Simulation summary

WC gives tetragonal HfSiO$_4$ (hafnium silicate) (space group I4$_1$md) (remark: doubtful: it includes the strain energy of another functional's geometry) a formation enthalpy of -2.9 eV/atom. Experiment gives HfSiO4 (hafnon (zircon structure), I41/amd) a formation enthalpy of -2050.6 kJ/mol (298 K, drop solution calorimetry).
DFT-HSE06 predicts that tetragonal SnZr$_2$Mg(100) surface (space group I4/mmm) (thickness t = 6.5 Å) has a vacuum work function of 3.8 eV.
MACE-MPA-0 (machine-learned potential) gives tetragonal Ni$_2$PdFe$_2$Mn(110) surface (space group P4mm) (thickness t = 3.7 Å) a surface formation energy of 1.7 J/m^2.
DFT-r2SCAN gives tetragonal Hg$_2$ZnSnS$_4$ (space group P$\bar{4}$2m) a CBM effective mass of 0.43 m_e.
vdW-DF2 predicts that substitutional Ge on the Si site (Ge$_{\mathrm{Si}}$) in monoclinic V$_4$SiSb$_2$ (space group C2/c) (substituted fraction x = 1/4) (remark: doubtful: it includes the strain energy of another functional's geometry) has an energy of substitution of 1.1 eV.
DFT-r2SCAN predicts that a neutral Se vacancy (next to 1 Cr, 2 Ti and 1 V) in CrTiVSe4 (space group P1) (35-atom cell) has an average outward displacement of the defect's nearest neighbors of 0.163 Å and a maximum atomic displacement in the host lattice of 0.278 Å.
TASK predicts that hexagonal SnAl$_3$Ga$_2$Sr$_5$ (space group P$\bar{6}$m2) has a density of states within about 0.4 eV of the Fermi energy of 0.261 states/eV per atom.
HLE16 gives Pd2GeO6 (space group C2/m) a CBM effective mass of 1.27 m_e.
DFT (LDA) predicts that cubic CrSbSe (space group P2$_1$3) has a largest single-site spin moment (m$_{max}$) of 3.393 μ_B.
DFT-HSE06 gives a (001) film of NiSi (about 8 Å thick, with Co for the outermost Ni) a calculated band gap of 0.0 eV.
SG4 predicts that monoclinic Ga$_2$PtHf$_2$(100) surface (space group C2/m) (thickness t = 9.0 Å) (remark: doubtful: it includes the strain energy of another functional's geometry) has a surface formation energy of 2.1 J/m^2.
r2SCAN+SOC gives orthorhombic V$_2$HfP(100) surface (space group Cmcm) (thickness t = 6.7 Å) a vacuum work function of 3.6 eV.
sX-LDA gives monoclinic Cs$_2$NH$_5$(010) surface (space group Cm) (thickness t = 6.6 Å) (remark: doubtful: it includes the strain energy of another functional's geometry) a surface formation energy of 0.2 J/m^2.
r2SCAN+rVV10 predicts that substitutional Al on the Sn site (Al$_{\mathrm{Sn}}$) (4-fold site) in orthorhombic SnS (tin monosulfide) (space group Amm2) (dopant: Al, 16.7%) (remark: doubtful: the cells may differ in a second way, such as a distortion that only some of them made, so their differences needn't come from the stated change) has a density of states within about 0.4 eV of the Fermi energy of 0.199 states/eV per atom.
DFT (LDA) predicts that the (11-20) surface of Ga2Al2NP3 (space group R3m) (9.2 Å film) has an electron affinity of 4.3 eV.
DFT-HSE06 gives the (100) surface of orthorhombic TlNiO$_3$ (thallium nickelate) (space group Pnma) (thickness t = 5.3 Å) a calculated band gap of 1.3 eV.
BEEF-vdW gives a neutral vacant Mn site (Vac$_{\mathrm{Mn}}$) in orthorhombic MnO$_2$ (manganese dioxide) (space group Pnnm) (24-atom supercell) a density of states within about 0.4 eV of the Fermi energy of 0.471 states/eV per atom, a spin polarisation near the Fermi level of -15.49 %, a net magnetic moment of the simulation cell (spin only) of 3.719 μ_B and a largest single-site spin moment (m$_{max}$) of 2.336 μ_B.
WC gives trigonal Zr$_2$HfC$_3$ (space group P$\bar{3}$m1) a density of states within about 0.2 eV of the Fermi energy of 0.150 states/eV per atom.
r2SCAN+D3(BJ) predicts that Ga2SnI6 (space group R3) has a hole eff. mass (directional harmonic avg.) of 1.200 m_e.
DFT-HSE06 predicts that triclinic ordered Zr$_{1.5}$Ti$_{0.5}$MoN$_3$ (space group P$\bar{1}$) has a density of states within about 0.4 eV of the Fermi energy of 0.277 states/eV per atom.
N12 gives AuAsO4 (space group C2/c) (remark: doubtful: it relaxed to a cell whose proportions differ from the given one's by over 8%) a hole eff. mass (directional harmonic avg.) of 2.261 m_e, a modulus of rigidity (Hill average) of 13.78 GPa, a Young's modulus (Voigt–Reuss–Hill average) of 35.21 GPa, a Voigt-Reuss-Hill Poisson ratio ν$_{VRH}$ of 0.278, a longitudinal acoustic velocity (polycrystalline average) of 2.800 km/s and a shear sound speed (polycrystalline) of 1.553 km/s.
DFT-HSE06 gives trigonal Tl$_9$Pd$_{13}$ (space group P$\bar{3}$m1) a density of states within about 0.4 eV of the Fermi energy of 0.279 states/eV per atom.
DFT-HSE06 gives a neutral Hg-on-Cd antisite defect (Hg$_{\mathrm{Cd}}$) (next to 4 Te) in monoclinic ordered Cd$_{0.8}$Hg$_{0.2}$Se$_{0.2}$Te$_{0.8}$ (space group Cm) (30-atom supercell) a calculated widest gap in the density of states around E$_F$ of 0.923 eV and a calculated E$_{gap}$ (HOMO-LUMO) of 0.923 eV.
DFT-HSE06 predicts that gamma′-trinickel aluminide(311) surface (thickness t = 6.4 Å) (remark: doubtful: it includes the strain energy of another functional's geometry) has a surface formation energy of 2.2 J/m^2.